Calculated properties

[DFT-r2SCAN] (10-10)-oriented rhombohedral Ta3Nb3Pt2 surface (#155), 4.2 Å thick layer: mean distance to the nearest neighbour = 2.632 Å, distance between the film's outermost nuclei = 2.963 Å, shortest distance between two atoms = 2.571 Å
[DFT-PBEsol] (110)-oriented cubic TiRhCoSn surface (#216), 4.4 Å thick layer (remark: not the ground state): mean distance to the nearest neighbour = 2.367 Å, distance between the film's outermost nuclei = 2.710 Å, shortest distance between two atoms = 2.202 Å
[DFT-PBEsol] (100)-oriented tetragonal Ga4AlAs5 surface (#82), 4.5 Å thick layer: mean distance to the nearest neighbour = 2.471 Å, distance between the film's outermost nuclei = 3.890 Å, shortest distance between two atoms = 2.426 Å
[DFT-PBEsol] Ru2CoCuAl4 (P4mm), (110) surface, 8.4 Å film: mean distance to the nearest neighbour = 2.476 Å, distance between the film's outermost nuclei = 6.471 Å, shortest distance between two atoms = 2.307 Å
[DFT-r2SCAN] (010)-oriented orthorhombic RbTlAu2I4 surface (#23), 8.5 Å thick layer: mean distance to the nearest neighbour = 2.838 Å, distance between the film's outermost nuclei = 7.915 Å, shortest distance between two atoms = 2.575 Å
[DFT-HSE06] (100)-oriented orthorhombic Ba2PbF6 surface (#71), 4.3 Å thick layer: mean distance to the nearest neighbour = 2.443 Å, distance between the film's outermost nuclei = 2.028 Å, shortest distance between two atoms = 2.337 Å
[DFT-PBEsol] (11-20)-oriented trigonal Cs3Rb3Bi2 surface (#156), 9.7 Å thick layer: mean distance to the nearest neighbour = 3.724 Å, distance between the film's outermost nuclei = 7.313 Å, shortest distance between two atoms = 3.591 Å
[DFT-r2SCAN] Ta3VW2 (P4/mmm), (110) surface, 4.5 Å film: mean distance to the nearest neighbour = 2.595 Å, distance between the film's outermost nuclei = 2.166 Å, shortest distance between two atoms = 2.541 Å
[DFT-PBEsol] Fe3Sn (Pm-3m), (111) surface, 6.5 Å film: mean distance to the nearest neighbour = 2.496 Å, distance between the film's outermost nuclei = 4.968 Å, shortest distance between two atoms = 2.403 Å
[DFT-r2SCAN] (001)-oriented orthorhombic IrCo surface (#62), 10.3 Å thick layer: mean distance to the nearest neighbour = 2.536 Å, distance between the film's outermost nuclei = 9.070 Å, shortest distance between two atoms = 2.481 Å
[DFT-r2SCAN] HfNb2Sn (P21/m), (010) surface, 7.2 Å film: mean distance to the nearest neighbour = 2.798 Å, distance between the film's outermost nuclei = 6.257 Å, shortest distance between two atoms = 2.742 Å
[DFT-r2SCAN] LaPdGa2Si (Imm2), (010) surface, 12.6 Å film: mean distance to the nearest neighbour = 2.623 Å, distance between the film's outermost nuclei = 11.24 Å, shortest distance between two atoms = 2.419 Å
[DFT-PBEsol] (110)-oriented orthorhombic MnFe2Ni3 surface (#38), 3.7 Å thick layer: mean distance to the nearest neighbour = 2.354 Å, distance between the film's outermost nuclei = 2.881 Å, shortest distance between two atoms = 2.241 Å
[DFT-PBEsol] (100)-oriented orthorhombic TbIr2B2 surface (#70), 4.4 Å thick layer: mean distance to the nearest neighbour = 2.160 Å, distance between the film's outermost nuclei = 2.831 Å, shortest distance between two atoms = 1.986 Å
[DFT-HSE06] (010)-oriented orthorhombic MgCd2SSe2 surface (#44), 12.6 Å thick layer: mean distance to the nearest neighbour = 2.541 Å, distance between the film's outermost nuclei = 10.83 Å, shortest distance between two atoms = 2.488 Å
[DFT-r2SCAN] (110)-oriented tetragonal CdS surface (#136), 7.5 Å thick layer: mean distance to the nearest neighbour = 2.396 Å, distance between the film's outermost nuclei = 6.490 Å, shortest distance between two atoms = 2.367 Å